Calculated properties

At the DFT (PBE) level, the (110) surface of 3C-SiC (F-43m) (7.8 Å film, hydrogen-capped) shows an IP of 5.11 eV.

At the rev-vdW-DF2 level, the (11-20) surface of CdZnSe2 (P3m1) (6.2 Å film) shows an IP of 6.00 eV.

According to HSE06@PBE, the (101) surface of Bi2O2Se (I4/mmm) (11.2 Å film) has an IP of 5.15 eV. Experiment gives Bi2O2Se (I4/mmm) an ionisation energy of 5.1 eV (n-type, valence band level).

At the DFT (PBE) level, double perovskite BYNO(110) surface (film thickness 9.0 Å) shows an IP of 5.30 eV.

At the HSE06+D3(BJ) level, a nanosheet of antimony triselenide shows an IP of 5.74 eV.

According to HSE06@PBE, the (0001) surface of α-quartz SiO2 (P3121) (5.5 Å film) has an IP of 9.71 eV. Experimentally, SiO2 (amorphous) has an ionisation energy of 9.4 eV.

At the HSE06@PBE level, the (110) surface of AgO4I (I-42m) (14.7 Å film) shows an IP of 7.98 eV.

According to r2SCAN meta-GGA, a (001)-oriented film of strontium sulphide (t ≈ 9 Å, outermost Sr atoms replaced with Ca) has an IP of 5.26 eV.

According to DFT (PBEsol), ordered In0.8Ga0.2P(100) surface (Imm2, #44) (film thickness 8.2 Å) has an IP of 5.26 eV.

According to optB88-vdW, hafnia(010) surface (P2_12_12, #18) (film thickness 5.1 Å) has an IP of 5.03 eV.

According to rVV10, the (100) surface of InGa2As3 (I-4m2) (4.2 Å film) has an IP of 5.11 eV.

At the DFT-LDA level, orthorhombic perovskite scandium aluminate(001) surface (film thickness 5.0 Å) shows an IP of 6.25 eV.

According to DFT (PBEsol), rock-salt lead(II) selenide(001) surface (film thickness 12.2 Å) has an IP of 4.45 eV.

At the DFT (PBE) level, the (110) surface of zinc-blende SnC (F-43m) (8.9 Å film, hydrogen-capped) shows an IP of 4.46 eV.

At the DFT-LDA level, a nanosheet of InSbTe3 (R3m, #160) (thickness 1 layer) (remark: doubtful) shows an IP of 5.39 eV.

At the WC level, gallium orthophosphate(100) surface (I-4, #82) (film thickness 7.4 Å) shows an IP of 8.59 eV.